Simulation summary

formula; symmetry; system; theory; result; measured
O4 Pd1 Ru1; P2/m, No. 10; -; r2SCAN; E_f -0.85 eV/atom; -
MgSc7In23TcS48; R3; (0001) surface; r2SCAN; surface energy 0.29 J m⁻²; -
ordered Sn0.75Ge0.25O2; Cmmm, No. 65; -; an optimally tuned hybrid (PBE-based, with a spin-orbit correction); offset of the lowest direct gap above the band gap, calculated with the optimally tuned hybrid 0.00 eV; -
Dy2 Ga1 Ru2 Si3; P2_1/m, No. 11; -; PBEsol; E_f -0.84 eV/atom; -
double perovskite Sr2AlNbO6; -; -; HSE06; "theoretical smallest valence-to-conduction band separation at the same k-point 4.61 eV; ρ 5.54 g/cc; energy relative to competing phases -30 meV per atom"; -
Ce1 Si2; I4_1/amd, No. 141; no spin; r2SCAN; E_f -0.66 eV/atom; Ce1 Si2 (I41/amd): formation enthalpy = -50 kcal/mol (298 K)
Sc6Pd7Al16; Fm-3m; -; r2SCAN; theoretical energy gap 0.00 eV; -
YZrN2; P4/nmm; -; r2SCAN; theoretical energy gap 0.00 eV; -
Ga1 Mn1 O8 P2; P-1, No. 2; -; r2SCAN+U; total magnetic moment per atom 0.00 μB/atom; -
ordered In1.25Al0.75Te3; P1, No. 1; -; r2SCAN+rVV10; "shear modulus μ 15 GPa; modulus of elasticity in tension 38 GPa"; -
F2 N1 Ta1; Pnma, No. 62; -; r2SCAN+rVV10; cell volume per atom 12.8 Å³/atom; -
MoSb2S; P21/m; -; r2SCAN; E_f -0.33 eV/atom; -
C8 K1; Fddd, No. 70; -; r2SCAN+rVV10; cell volume per atom 12.4 Å³/atom; -
Ag1 Cu1 Se4 Si1 Sr1; I-4, No. 82; (211) face; r2SCAN+rVV10; surface energy 0.55 J m⁻²; -
HfMoGa6; Cmmm; -; r2SCAN; "shear modulus μ 87 GPa; modulus of elasticity in tension 214 GPa"; -
As2 Cs24 Sn7 Te23; P1, No. 1; -; HSEsol; total magnetic moment per atom 0.00 μB/atom; -